compound  space group  system  experimental value  method  result
α-PbO2-type SiO2  -  -  -  r²SCAN0  magnetic moment per atom 0.00 μB/atom
Mn4CdO5  R-3m, No. 166  start: r²SCAN  -  spin-polarised G0W0 from r²SCAN  energy separation from the CBM up to the lowest empty d state in one-shot GW on r2SCAN 2.92 eV
MoCrNa2S4  P3m1, No. 156  -  -  r²SCANh  volume 18.4 Å3/atom
π-phase Al9FeMg3Si5  -  -  -  r2SCAN  formation energy from the elements -0.07 eV per atom
InRbSe2  C2/c, No. 15  -  -  HSE06  calculated minimum direct band gap 2.61 eV
α-MoO3  -  -  -  r²SCAN+rVV10  bulk modulus K 61 GPa
TlCs6Te2  R-3m, No. 166  -  -  PBE  formation energy from the elements -0.69 eV per atom
Ti6Ni7  R-3m  -  -  r2SCAN  magnetic moment per atom 0.00 μB/atom
Ag2Ba9Se8  R-3m  no spin  -  PBE  volume 36.0 Å3/atom
Fe4MoSi3  Im-3m, No. 229  -  -  PBE  formation energy from the elements -0.30 eV per atom
Zn2Pt3OsSc2  R3m, No. 160  -  -  r2SCAN  formation energy from the elements -0.75 eV per atom
As2Se2S  C2/m  -  -  rev-vdW-DF2  formation energy from the elements -0.12 eV per atom
VKO3  P21, No. 4  -  -  G0W0 from r²SCAN, before the exciton  one-shot GW bandgap before subtracting the exciton binding energy 5.25 eV
HgSe  R-3  -  HgSe (sphalerite, F-43m): formation enthalpy -59.413 kJ/mol (298 K)  r²SCAN+rVV10  formation energy from the elements -0.16 eV per atom
CaTlIBr2  Pnma, No. 62  -  -  r²SCAN+rVV10  magnetic moment per atom 0.00 μB/atom
Na2CO3  P63/mcm, No. 193  -  -  PBE  magnetic moment per atom 0.00 μB/atom